At the PET-OMat-S (machine-learned potential) level, Be2SeS (P-4m2) shows a mixing enthalpy with respect to F-43m BeSe and F-43m BeS of 15.68 meV atom⁻¹.